At the DFT-r2SCAN level, monoclinic ordered In₀.₂Al₀.₈As (No. 4) shows a mass density of 4.16 g/cc, an energy relative to competing phases of 8 meV/atom and an atomization energy per atom of 3.68 eV per atom. According to DFT-r2SCAN, monoclinic SrHf₂₀Se₁₂ (No. 10) has a modulus of rigidity of 61 GPa and a modulus of elasticity of 154 GPa. At the DFT-r2SCAN level, hexagonal YScAl (No. 194) shows a volume per atom of 24.1 A^3/atom. At the r2SCAN+rVV10 level, triclinic Ca₆(BrO)₂(O₂)₅ (No. 2) shows an enthalpy of formation of -2.00 eV per atom. According to DFT-r2SCAN, Cu at infinite dilution in rhombohedral ordered Hf₀.₅Ti₀.₅N (No. 166) has a Cu solution enthalpy of 1.51 eV, a solution enthalpy ΔH_sol of Cu at the solid solubility limit of 1.51 eV, a ΔV_rel(Cu) of -2.8 Å3 and an excess of the dissolution enthalpy at saturation over its element-referenced value of 0.00 eV. According to DFT-r2SCAN, tetragonal YHf₂N₄ (No. 122) has an enthalpy of formation of -1.54 eV per atom. According to DFT-r2SCAN, Mg2TlSn2As5 (P1) has a mass density of 5.08 g/cc, an energy relative to competing phases of 37 meV/atom and an atomization energy per atom of 2.94 eV per atom. At the DFT-r2SCAN level, triclinic In₁₄CrGe₆S₂₈(001) (No. 1) shows a specific surface energy of 0.34 J/m2. According to DFT-r2SCAN, cubic CoPt₇ (No. 225) has a net magnetization of 0.59 μ_B/atom. According to r2SCAN+rVV10, trigonal CsLa₂SbS₂ (No. 164) has a modulus of rigidity of 24 GPa and a modulus of elasticity of 61 GPa. At the DFT-r2SCAN level, CoNi3Sb4 (Pmma) shows a net magnetization of 0.00 μ_B/atom. According to r2SCAN+D4, rhombohedral ScHfAsS₂ (No. 166) has an enthalpy of formation of -1.68 eV per atom. At the DFT-r2SCAN level, tetragonal FePt₈ (No. 139) shows a mass density of 19.86 g/cc, an energy relative to competing phases of -17 meV/atom, an atomization energy per atom of 5.74 eV per atom and an electronic density of states at the Fermi level N(E_F) of 0.84 per eV per atom. According to RPBE, orthorhombic TiRu₂OsAl₂(001) (No. 51) has an adsorption energy of atomic nitrogen at the GGA-RPBE level of -0.66 eV. According to DFT-r2SCAN, tetragonal TiAuAl₂ (No. 123) has a modulus of rigidity of 76 GPa and a modulus of elasticity of 192 GPa. At the DFT-r2SCAN level, trigonal K₃Zr₈O₈N₄ (No. 164) shows a mass density of 5.29 g/cc, an energy relative to competing phases of 63 meV/atom, an atomization energy per atom of 6.48 eV per atom and an electronic density of states at the Fermi level N(E_F) of 0.23 per eV per atom. At the DFT-r2SCAN level, RbYSe2 (R-3m) shows a volume per atom of 30.7 A^3/atom. According to r2SCAN+rVV10, the (100) surface of K3Al2SbTe3 (C2) (remark: about 1.3 eV more on a face of like energy) has an ionization potential (semilocal DFT) of 2.52 eV and an electron affinity at the semilocal level of 0.58 eV. According to r2SCAN+rVV10, tetragonal Rb₂MgI₂Cl₂ (No. 139) has a modulus of rigidity of 10 GPa and a modulus of elasticity of 27 GPa. At the DFT-r2SCAN level, cubic CuGe₄Te₄(211) (No. 215) shows a specific surface energy of 0.06 J/m2. At the r2SCAN+rVV10 level, cubic In₃AsTe₃ (No. 217) shows a bulk modulus K of 34 GPa. According to DFT-HSE06, half-Heusler TiPdGe has a calculated smallest direct band-gap energy E_g,dir of 2.01 eV and a bandgap calculated with spin–orbit coupling (SOC) of 0.95 eV. According to DFT-r2SCAN, monoclinic NiAu₃₁Tl₁₅GeAs₄P₂₈ (No. 6) has a bulk modulus K of 77 GPa. At the HSEsol level, w-BN (P63mc) shows a net magnetization of 0.00 μ_B/atom.